Pd$_{2}$PtSb$_{4}$ (C2/m, No. 12) was studied in DFT-r2SCAN, where its electrons per atom (filled shells, Pd 4d) equals 9.3, its band centre from the Fermi level (filled shells, Pd 4d) equals -3.67 eV, its electrons per atom (filled shells, Pt 5d) equals 9.0, its band centre from the Fermi level (filled shells, Pt 5d) equals -4.13 eV, its electrons per atom (filled shells, Sb 5s) equals 1.7 and its band centre from the Fermi level (filled shells, Sb 5s) equals -9.55 eV.
Within DFT-r2SCAN, LiYb4AuO8 (Cmmm) is found to have a net moment of 0.00 μB per atom.
Within DFT-r2SCAN, Y3IrPtIn3 (P-6) is found to have a field gradient Vzz (Y) of 7.59 ×10²¹ V/m², a field gradient's asymmetry (Y) of 0.08, a field gradient Vzz (In) of -10.2 ×10²¹ V/m², a field gradient's asymmetry (In) of 0.62, a quadrupole coupling size (In) of 190 MHz and a highest NQR line (In) of 30.6 MHz.
Within DFT-r2SCAN, MgRh2Al2 (P4/mbm) is found to have an interband ε2 (0.5 eV) of 66, an interband ε2 (0.75 eV) of 34, an interband ε2 (1 eV) of 21, an interband ε2 (1.25 eV) of 16, an interband ε2 (1.5 eV) of 16 and an interband ε2 (2 eV) of 12.
Within r2SCAN+rVV10, C$_{8}$H$_{8}$N$_{2}$O$_{4}$S$_{2}$ (P$\bar{1}$, No. 2) is found to have an electron density of states mass of 7.6 m_e, an effective density of conduction states at 300 K of 5.2e+20 per cm³, a distance to the next conduction band of 0.06 eV, a hole mass of 11 m_e, a hole density of states mass of 10 m_e and an effective density of valence states at 300 K of 8.5e+20 per cm³.
CuSc$_{4}$Zn (P4/mmm, No. 123) was studied in DFT-r2SCAN, where its width of hyperbolic range equals 0.00 eV and its mean interband ε2 from 800 to 2500 nm equals 31.
Within DFT-r2SCAN, CrV$_{6}$W$_{5}$ (Immm, No. 71) is found to have a bulk modulus of 223 GPa.
Within r2SCAN+rVV10 shifted to the HSE06 gap, lead metavanadate (PbV$_{2}$O$_{6}$) (C2/m, No. 12) is found to have an onset of direct absorption at 1 per μm of 3.40 eV, a computed onset above band gap of 0.04 eV, an onset of direct absorption at 10 per μm of 3.44 eV, a direct absorption at 589 nm of 0.00 per μm and an efficiency of an ideal solar cell 0.5 μm thick by direct absorption of 1.7 %.
Ag$_{5}$GaSc$_{6}$ (Cmmm, No. 65) was studied in DFT-r2SCAN (remark: metallic, and in good metals electrons carry most of the heat), where its bulk over shear modulus equals 2.38, its longitudinal sound speed equals 4.74 km/s, its transverse sound speed equals 2.46 km/s, its mean sound speed equals 2.75 km/s, its Debye temperature equals 303 K and its minimum lattice thermal conductivity equals 0.74 W/(m K).
Ca$_{2}$NiSi (R3m, No. 160) was studied in r2SCAN+rVV10, where its wavelength (dip in reflectance) equals 520 nm and its reflectance (dip in reflectance) equals 44 %.
Within DFT-r2SCAN, Al$_{5}$C$_{3}$N (P6$_{3}$/mmc, No. 194) is found to have an electron mass (in the ab plane) of 0.30 m_e and an electron mass (along c) of 0.62 m_e.
Ba$_{2}$O$_{4}$Pd (I4/mmm, No. 139) was studied in DFT-r2SCAN, where its wavelength (dip in reflectance) equals 500 nm and its reflectance (dip in reflectance) equals 13 %.
CuIr$_{2}$La$_{4}$ (C2/m, No. 12) was studied in DFT-r2SCAN, where its nearest neighbours (Ir–Cu) equals 2.59 Å and its nearest neighbours (La–Ir) equals 2.88 Å.
AlAs$_{2}$Li$_{3}$Mo$_{2}$O$_{14}$ (P$\bar{1}$, No. 2) was studied in DFT-HSE06, where its computed least direct gap equals 4.49 eV and its computed band gap with spin-orbit coupling equals 4.48 eV.
Within DFT-r2SCAN, YbRuIrSi2 (I-4m2) is found to have a volume of 16.4 Å³ per atom.
Ba4ZnBi8 (Pmm2) was studied in r2SCAN+rVV10, where its field gradient Vzz (Zn) equals 1.51 ×10²¹ V/m², its field gradient's asymmetry (Zn) equals 0.64, its quadrupole coupling size (Zn) equals 4.45 MHz and its highest NQR line (Zn) equals 1.25 MHz.
Ge$_{2}$ScZr$_{2}$ (P4/mbm, No. 127) was studied in DFT-r2SCAN, where its volume equals 19.6 Å³ per atom.
Within DFT-HSE06, KGa(SeO3)2 (Pnma) is found to have a computed least direct gap of 5.13 eV and a computed band gap with spin-orbit coupling of 5.12 eV.
HfNbOZr$_{2}$ (P4/mmm, No. 123) was studied in DFT-r2SCAN, where its reflectance (450 nm) equals 53 %, its reflectance (550 nm) equals 58 %, its reflectance (633 nm) equals 60 % and its reflectance (650 nm) equals 60 %.
Within DFT-r2SCAN, NbVW$_{14}$ (Cmmm, No. 65) is found to have a permittivity at 633 nm (ε1) of -0.20 and a permittivity at 633 nm (ε2) of 26.
Within DFT-r2SCAN, AgCa$_{3}$Sr (Cm, No. 8) is found to have an elastic constant (C11) of 31.7 GPa, an elastic constant (C12) of 16.5 GPa, an elastic constant (C13) of 12.9 GPa, an elastic constant (C22) of 29.0 GPa, an elastic constant (C23) of 17.3 GPa and an elastic constant (C33) of 26.6 GPa.
Ca$_{4}$H$_{2}$O$_{5}$ (P$\bar{3}$m1, No. 164) was studied in r2SCAN+rVV10 shifted to the HSE06 gap, where its onset of direct absorption at 1 per μm equals 5.99 eV, its computed onset above band gap equals 0.20 eV, its onset of direct absorption at 10 per μm equals 6.06 eV, its direct absorption at 589 nm equals 0.00 per μm and its efficiency of an ideal solar cell 0.5 μm thick by direct absorption equals 0.0 %.
Within r2SCAN+rVV10, AmRa$_{2}$S$_{6}$ (P4$_{2}$/nmc, No. 137) is found to have a magnetisation of 0.24 T.
Sc2Ir2Ga3Ge (Cm) was studied in DFT-r2SCAN, where its elastic constant (C46) equals 2.5 GPa.